DFT results

Task: estimate the Boltzmann equation in r2SCAN result for LiAgCdSnSe4 in I-4 (temperature: 300).
Answer: mean lattice thermal conductivity at 300 K by the Boltzmann equation in r2SCAN 1.39 W/(m K), lattice thermal conductivity in its worst direction at 300 K by the Boltzmann equation in r2SCAN 1.34 W/(m K), ratio of the best direction's lattice thermal conductivity to the worst's at 300 K by the Boltzmann equation in r2SCAN 1.10, mean width of the phonons, as a share of their frequency, in r2SCAN at 300 K 3.5 % and share of the lattice thermal conductivity that is tunnelling between modes at 300 K by the Boltzmann equation in r2SCAN 5.98 %

Q: What does Boltzmann equation in r2SCAN give for K$_3$In$_3$Ge$_{12}$Si$_8$ in Pm$\bar{3}$n, #223 (temperature: 300)?
A: The mean lattice thermal conductivity at 300 K by the Boltzmann equation in r2SCAN is 4.37 W/(m K), the lattice thermal conductivity in its worst direction at 300 K by the Boltzmann equation in r2SCAN is 4.37 W/(m K), the ratio of the best direction's lattice thermal conductivity to the worst's at 300 K by the Boltzmann equation in r2SCAN is 1.00, the mean width of the phonons, as a share of their frequency, in r2SCAN at 300 K is 1.1 % and the share of the lattice thermal conductivity that is tunnelling between modes at 300 K by the Boltzmann equation in r2SCAN is 4.84 %.

Q: What does Boltzmann equation in r2SCAN+rVV10 give for LiZr$_2$RhIrCuSn$_2$ in R3m, #160 (temperature: 300)?
A: The mean lattice thermal conductivity at 300 K by the Boltzmann equation in r2SCAN is 1.27 W/(m K), the lattice thermal conductivity in its worst direction at 300 K by the Boltzmann equation in r2SCAN is 1.23 W/(m K), the ratio of the best direction's lattice thermal conductivity to the worst's at 300 K by the Boltzmann equation in r2SCAN is 1.05, the mean width of the phonons, as a share of their frequency, at 300 K by the Boltzmann equation in r2SCAN is 4.70 % and the share of the lattice thermal conductivity that is tunnelling between modes at 300 K by the Boltzmann equation in r2SCAN is 21.39 %.

Task: estimate the Boltzmann equation in r2SCAN+rVV10 result for ZnSb$_2$ in P4$_1$2$_1$2, #92 (temperature: 300).
Answer: mean lattice thermal conductivity at 300 K by the Boltzmann equation in r2SCAN 6.28 W/(m K), lattice thermal conductivity in its worst direction at 300 K by the Boltzmann equation in r2SCAN 5.07 W/(m K), ratio of the best direction's lattice thermal conductivity to the worst's at 300 K by the Boltzmann equation in r2SCAN 1.36, mean width of the phonons, as a share of their frequency, at 300 K by the Boltzmann equation in r2SCAN 0.86 % and share of the lattice thermal conductivity that is tunnelling between modes at 300 K by the Boltzmann equation in r2SCAN 1.65 %

Q: What does Boltzmann equation in r2SCAN give for Cu$_2$AgSnP$_7$ in P2$_1$/m, #11 (temperature: 300)?
A: The mean lattice thermal conductivity at 300 K by the Boltzmann equation in r2SCAN is 2.85 W/(m K), the lattice thermal conductivity in its worst direction at 300 K by the Boltzmann equation in r2SCAN is 2.51 W/(m K), the ratio of the best direction's lattice thermal conductivity to the worst's at 300 K by the Boltzmann equation in r2SCAN is 1.39, the mean width of the phonons, as a share of their frequency, at 300 K by the Boltzmann equation in r2SCAN is 1.36 % and the share of the lattice thermal conductivity that is tunnelling between modes at 300 K by the Boltzmann equation in r2SCAN is 5.15 %.

Q: What does Boltzmann equation in r2SCAN give for NaMoO$_2$ in P$\bar{1}$, #2 (temperature: 300)?
A: The mean lattice thermal conductivity at 300 K by the Boltzmann equation in r2SCAN is 10.55 W/(m K), the lattice thermal conductivity in its worst direction at 300 K by the Boltzmann equation in r2SCAN is 6.32 W/(m K), the ratio of the best direction's lattice thermal conductivity to the worst's at 300 K by the Boltzmann equation in r2SCAN is 2.11, the mean width of the phonons, as a share of their frequency, at 300 K by the Boltzmann equation in r2SCAN is 1.15 % and the share of the lattice thermal conductivity that is tunnelling between modes at 300 K by the Boltzmann equation in r2SCAN is 3.27 %.

Q: What does Boltzmann equation in r2SCAN give for Ca$_2$PbZr$_3$O$_9$ in Pnma, #62 (temperature: 300)?
A: The mean lattice thermal conductivity at 300 K by the Boltzmann equation in r2SCAN is 1.68 W/(m K), the lattice thermal conductivity in its worst direction at 300 K by the Boltzmann equation in r2SCAN is 1.57 W/(m K), the ratio of the best direction's lattice thermal conductivity to the worst's at 300 K by the Boltzmann equation in r2SCAN is 1.19, the mean width of the phonons, as a share of their frequency, in r2SCAN at 300 K is 4.4 % and the share of the lattice thermal conductivity that is tunnelling between modes in r2SCAN at 300 K is 49 %.

Q: What does Boltzmann equation in r2SCAN give for Al4Si3O12 in C2/m (temperature: 300)?
A: The mean lattice thermal conductivity at 300 K by the Boltzmann equation in r2SCAN is 29.66 W/(m K), the lattice thermal conductivity in r2SCAN at 300 K in the worst direction is 17.6 W/(m K), the ratio of the best direction's lattice thermal conductivity to the worst's at 300 K by the Boltzmann equation in r2SCAN is 2.76, the mean width of the phonons, as a share of their frequency, at 300 K by the Boltzmann equation in r2SCAN is 0.75 % and the share of the lattice thermal conductivity that is tunnelling between modes at 300 K by the Boltzmann equation in r2SCAN is 2.41 %.